First-principles data

compound  case  theory  remark  result
indium gallium oxide (amorphous, 1 In per 1 Ga)  36 In atoms, quenched structure 6, no defects  HSE06 on r²SCAN geometries  such values missed their lab check, which had only other elements; a learned potential made the glass  mean size of the quadrupole coupling C_Q of ¹¹⁵In (over all) 229 MHz; mean size of the quadrupole coupling C_Q of ¹¹⁵In (over the 19 bonded to 5 O) 237 MHz; mean size of the quadrupole coupling C_Q of ¹¹⁵In (over the 15 bonded to 6 O) 212 MHz
amorphous phase of In-Ga-Zn-O with 1:1:4 cation stoichiometry  pristine  r²SCAN  such values missed their lab check, which had only other elements; a learned potential made the glass  mean size of the quadrupole coupling C_Q of ¹¹⁵In (mean over 6 quenched samples) 201 MHz; mean size of the quadrupole coupling C_Q of ¹¹⁵In (lowest of 6 quenched samples) 172 MHz; mean size of the quadrupole coupling C_Q of ¹¹⁵In (highest of 6 quenched samples) 235 MHz; scatter (1σ) of the mean size of the quadrupole coupling C_Q of ¹¹⁵In (over 6 quenched samples) 22 MHz
indium gallium oxide (amorphous, 3 In per 1 Ga)  54 In atoms, quenched structure 5, no defects  r²SCAN  such values missed their lab check, which had only other elements; a learned potential made the glass  mean size of the quadrupole coupling C_Q of ¹¹⁵In (over all) 194 MHz; mean size of the quadrupole coupling C_Q of ¹¹⁵In (over the 16 bonded to 5 O) 213 MHz; mean size of the quadrupole coupling C_Q of ¹¹⁵In (over the 34 bonded to 6 O) 186 MHz; mean size of the quadrupole coupling C_Q of ¹¹⁵In (over the 3 bonded to 7 O) 148 MHz
indium gallium oxide (amorphous, 1 In per 5 Ga)  12 In atoms, quenched structure 7, no defects  r²SCAN  such values missed their lab check, which had only other elements; a learned potential made the glass  mean size of the quadrupole coupling C_Q of ¹¹⁵In (over all) 209 MHz; mean size of the quadrupole coupling C_Q of ¹¹⁵In (over the 4 bonded to 5 O) 199 MHz; mean size of the quadrupole coupling C_Q of ¹¹⁵In (over the 6 bonded to 6 O) 180 MHz
amorphous In-Ga-Zn oxide (In:Ga:Zn = 1:1:2)  18 In atoms, defect-free, quenched sample 7  HSE06 on r²SCAN geometries  such values missed their lab check, which had only other elements; a learned potential made the glass  mean size of the quadrupole coupling C_Q of ¹¹⁵In (over all) 216 MHz; mean size of the quadrupole coupling C_Q of ¹¹⁵In (over the 6 bonded to 5 O) 225 MHz; mean size of the quadrupole coupling C_Q of ¹¹⁵In (over the 11 bonded to 6 O) 209 MHz